tetragonal Pt₂CuZn in I4/mmm, #139; PBEsol (remark: without LO-TO splitting); maximum zone-center phonon frequency (no LO-TO splitting) 225 cm^-1
Sc6AlGaSi4 in C2/m, +1.6% biaxial strain in the (001) plane; PBEsol (remark: without LO-TO splitting); maximum zone-center phonon frequency (no LO-TO splitting) 385 cm^-1
cubic Mg₄TeSe₃ in Pm3̄m, #221; PBEsol+D3(BJ)-ATM (remark: without LO-TO splitting); maximum zone-center phonon frequency (no LO-TO splitting) 295 cm^-1
Cu2Sb-type MnAlGe in P4/nmm, at 10 GPa; r²SCAN (remark: without LO-TO splitting); maximum zone-center phonon frequency (no LO-TO splitting) 388 cm^-1
tetragonal InGa₂P₂As in I4̄m2, #119, pressurized to 0.5 GPa; PBEsol (remark: without LO-TO splitting); maximum zone-center phonon frequency (no LO-TO splitting) 350 cm^-1
orthorhombic Cu₂GeSSe₂ in Cmc2₁, #36; r²SCAN (remark: without LO-TO splitting); maximum zone-center phonon frequency (no LO-TO splitting) 320 cm^-1
tetragonal Li₂MgPbSe₄ in I4̄, #82; HSE06 (remark: without LO-TO splitting); maximum zone-center phonon frequency (no LO-TO splitting) 337 cm^-1
trigonal CsKPbF₆ in P312, #149; PBEsol (remark: without LO-TO splitting); maximum zone-center phonon frequency (no LO-TO splitting) 481 cm^-1
monoclinic Ba₃Pd₃Zn₃AlSi₂ in Cm, #8; MACE-MPA-0 (machine-learned potential) (remark: without LO-TO splitting); maximum zone-center phonon frequency (no LO-TO splitting) 278 cm^-1
tetragonal AgMg₂AlTe₄ in I4̄2m, #121, pressurized to 1.5 GPa; PET-MAD-S 1.6+D3(BJ) (machine-learned potential) (remark: without LO-TO splitting); maximum zone-center phonon frequency (no LO-TO splitting) 320 cm^-1
Ta2W4Mo in R-3m; PET-MAD-S 1.6 (machine-learned potential) (remark: without LO-TO splitting); maximum zone-center phonon frequency (no LO-TO splitting) 209 cm^-1
purple plague (AuAl₂), -1.5% (111) biaxial strain, out-of-plane dimension fixed; PET-OMat-S (machine-learned potential) (remark: without LO-TO splitting); maximum zone-center phonon frequency (no LO-TO splitting) 255 cm^-1
tetragonal YSc₂InN₄ in P4/mmm, #123, +2% (001) biaxial strain; PBEsol (remark: without LO-TO splitting); maximum zone-center phonon frequency (no LO-TO splitting) 541 cm^-1
tetragonal ScAu₅ in P4/mmm, #123; PBEsol (remark: without LO-TO splitting); maximum zone-center phonon frequency (no LO-TO splitting) 241 cm^-1
CdPbF6 in R-3, +1.5% biaxial strain in the (0001) plane; LDA (remark: without LO-TO splitting); maximum zone-center phonon frequency (no LO-TO splitting) 515 cm^-1
LaPtPb3 in I4mm; PET-OMAD-S (machine-learned potential) (remark: without LO-TO splitting); maximum zone-center phonon frequency (no LO-TO splitting) 156 cm^-1